Calculated properties

crystal; space group; functional; density of electronic states g(E) within roughly 0.2 eV on either side of the Fermi level [states/eV per atom]; average Fermi velocity [10⁵ m/s]; spin polarization near EF [%]; Hill shear modulus [GPa]; E_VRH [GPa]; elastic tensor component C11 [GPa]
cubic Ni₂AuAg; Fm3̄m; GAM; 1.607; 1.565; -77.40; 40.80; 108.6; 119.0